Calculated properties

gaseous C6H6, name: benzene
functional: G0W0@ωB97X-D3(BJ)//ωB97X-D3(BJ)
binding energy of occupied level 1 counted down from the HOMO, degenerate levels counted once: 9.3 eV
binding energy of occupied level 2 counted down from the HOMO, degenerate levels counted once: 12.4 eV
binding energy of occupied level 3 counted down from the HOMO, degenerate levels counted once: 12.7 eV
binding energy of occupied level 4 counted down from the HOMO, degenerate levels counted once: 14.6 eV
binding energy of occupied level 5 counted down from the HOMO, degenerate levels counted once: 15.1 eV
binding energy of occupied level 6 counted down from the HOMO, degenerate levels counted once: 15.9 eV

Cu substituting for Sc at the coincidence interface of Al3Sc(111) with Ti(0001), most stable site, one solute atom per 0.87 nm², matched at 1:4 surface cells, rotated by 0°, Ti strained by -1.6% and -1.6%
functional: DFT-r2SCAN
remark: an idealized interface, with no sites tried inside the Ti
r_min(Cu–Al) measured from the solute: 2.73 Å
r_min(Cu–Ti) measured from the solute: 2.94 Å
atomic magnetic moment of the Cu solute, Hirshfeld partitioning: 0.00 μ_B
Voronoi volume of the Cu solute: 15.8 Å^3

amorphous ZrO2 on amorphous Al2O3, Zr atom (bonded to 5 O at 1.98 to 2.14 Å; 2.2 Å from the defect's centre; 1.0 Å into the amorphous ZrO2 from the interface) at an O vacancy (charge +2; 0.1 Å into the amorphous Al2O3 from the interface) in a stack
functional: DFT-HSE06
remark: one small model of the interface; includes a wider rearrangement of the stack; atoms move off their sites; the defect has rebonded away from its first site
ground-state Zr partial charge from intrinsic atomic orbitals: 1.64 e

inward diffusion of F at γ-TiAl(110) terminated by Al, indices of the four-atom cell, the most weakly bound atom of an adsorbed layer of 4.4 F atoms/nm² (3 per cell), with the others left on the surface, from its most stable site on the surface to that up to 2.15 Å deep
functional: RPBE on rescaled rev-vdW-DF2 geometries
remark: not checked against measurements; the saddle leads to a state with another adatom moved
overall energy barrier without zero-point correction: 2.62 eV

SiH2Cl2 adsorbed on hydroxylated α-Al2O3(1-102), with 4.1 terminal OH and 4.1 bridging OH per nm², coverage 0.82 per nm², intact
functional: RPBE-D3//r2SCAN+rVV10
remark: not checked against measurements; at best metastable, as a reacted form is lower in r2SCAN+rVV10
Ead (negative values indicate attraction to the surface): -1.21 eV

the aqueous cleavage of the Si-O bond of Si(OSiH3)(CH3)2-OSiH3 (a cluster model of a low-k organosilicate) by F⁻, 3 further explicit waters, etchant at 1 mol/L, associative path
functional: LC-ωPBE-D3(BJ)/SMD//B3LYP-D4
remark: this method missed its lab check; the change with temperature is unreliable
base-10 logarithm of the per-bond Eyring rate in s⁻¹ at 80 °C and an etchant concentration of 1 mol L⁻¹: -2.8

amorphous Ta2O5 with 4.7 OH per nm², Ta atom (in C6H19N3OTa; bonded to 3 N and O, and to 2 O of the surface) of the adsorbed product of the step O-Ta(NMe2)4* + H2O → O-Ta(NMe2)3(OH)* + HNMe2 (earlier: Ta(NMe2)5 binds at O-H and loses NMe2 as HNMe2), coverage 0.79 per nm²
functional: r2SCAN ΔSCF on r2SCAN+rVV10 geometries
remark: not checked against measurements; one small patch, and a learned potential made the glass; the surface is metastable, as it has a lower form; the product may have lower forms; less sure for a transition metal in a compound
core-level Ta 4f7/2 binding-energy shift relative to Ta bonded to 5 N in gaseous Ta(NMe2)5: 0.45 eV
initial-state part of the Ta 4f7/2 shift (relative to Ta bonded to 5 N in gaseous Ta(NMe2)5): 1.19 eV
final-state (screening) part of the Ta 4f7/2 shift (relative to Ta bonded to 5 N in gaseous Ta(NMe2)5): -0.74 eV

HBr* on Al3Ti(110) (Al-terminated) with 8.6 Br per nm² pre-adsorbed, surface cell area 1.4 nm²
functional: rev-vdW-DF2
remark: the surface itself rearranges; the layer rearranges into a lower form than its reference; the layer has a lower arrangement that the search missed; may include a further rebuilding of the surface
d(Br–H) in the adsorbate: 1.45 Å

ScAl7N8 in Cm, Pt incorporated on the Sc sublattice (Pt_Sc), ordered alloy, chemical potentials referenced to the elemental phases
functional: rev-vdW-DF2 with HSE06 band edges
remark: not checked against measurements
formation energy with the Fermi level at midgap: 7.53 eV
energetically most favorable charge state, Fermi level halfway between VBM and CBM: 0.00 e

C diffusion along the Σ13 (320)[001] symmetric tilt grain boundary in fcc Cu
functional: RPBE
remark: the same calculation in r2SCAN missed its lab check
Ea along [001], with any defect formation energy included: 0.65 eV
Ea along [2-30], with any defect formation energy included: 1.10 eV
activation energy difference relative to bulk diffusion, along the easiest direction: -0.41 eV
Qgb − Qv + E_seg (minimum over directions, E_seg < 0 for segregation): -0.92 eV

Mo(110), with half a layer of O in threefold hollows (2×1), surface Mo atom (bonded to O and 10 Mo, and to Cl of the adsorbate; 1.1 Å below the adsorbate-free surface's top heavy atom; one of 2 alike) beside the adsorbed product of the step MoO2Cl2 → MoO2Cl* + Cl*, coverage 0.89 per nm²
functional: r2SCAN on r2SCAN+rVV10 geometries
remark: the product may have lower forms
ground-state Bader charge of Mo: 0.47 e
final-state partial charge on Mo from Bader analysis, including the charge of the core hole: 0.03 e
range of initial-state Mo 3d5/2 core-level shifts among like atoms (max − min): 0.11 eV

[Mo(C3H2O4)(H2O)4]⁺ dissolved in water, octahedral, quartet, ligand bound by 2 carboxyl O; ligand, in any protonation state: malonate
functional: B3LYP-D4/C-PCM with no outer waters
O–H bond length for the most positively charged H: 0.973 Å
ZPE correction: 405.0 kJ/mol
coordination number of Mo: 6

the reaction NiCp(NO)* → Ni(NO)* + (Cp)* on Al/Ni-terminated NiAl(110) precovered with 6.4 CH3 per nm², 0.94 nm² cell
functional: rev-vdW-DF2
remark: this method missed its lab check on clean surfaces' barriers; a lower path may have been missed; only an estimate, as no saddle converged
Ea from the adsorbed reactant: 2.49 eV
energy of the activated complex relative to the reactant in the gas phase: 0.85 eV

the reaction Co(iPr-amd)2(g) + 3 SiH2I2(g) → CoSi2(s) + 2 HiPr-amd(g) + SiI2(g) + 4 HI(g), HiPr-amd: N,N'-diisopropylacetamidine, iPr-amd: N,N'-diisopropylacetamidinate
functional: RPBE//rev-vdW-DF2
remark: this method missed its lab check, putting depositions too far uphill
reaction energy (electronic): 0.45 eV
free energy change of the reaction at 200 °C, 1 bar of each gas: -1.61 eV
free energy change of the reaction at 300 °C, 1 bar of each gas: -2.03 eV
free energy change of the reaction at 400 °C, 1 bar of each gas: -2.45 eV

TiN(111), with a full layer of O in the places of the next N, and H on one O in three, C atom (in C2H6In; bonded to 3 H and In; one of 2 alike) of the adsorbed product of the step O-H* + InMe3 → O-InMe2* + CH4, coverage 1.08 per nm²
functional: PBEsol ΔSCF on r2SCAN+rVV10 geometries
remark: its lab check passed, but had no case like this; an idealized termination; the product may have lower forms; the hole is probably overscreened in this small cell
C 1s core-level binding energy (CLBE, Fermi-level reference, aligned to one measured peak): 284.42 eV

InAl3P4 in P-43m, La incorporated on the In sublattice (La_In), ordered alloy
functional: DFT-HSE06
La–P nearest-neighbour bond length for charge +1: 2.76 Å
magnitude of the La displacement from its lattice site for defect charge +1: 0.35 Å
La–P nearest-neighbour bond length for charge 0: 2.75 Å
magnitude of the La displacement from its lattice site for defect charge 0: 0.05 Å